When one Cl atom replacing one O atom in amorphous In-Zn oxide (In:Zn atomic ratio 2:1) is calculated with HSE06 (relaxed in HSE06) (remark: a learned potential made the glass; not checked against measurements), the RMS deviation of the O vacancy filling reaction energy from its site average (source ½Cl2, q = +2 unfilled and +1 filled, electron chemical potential at the CBM) is 1.09 eV.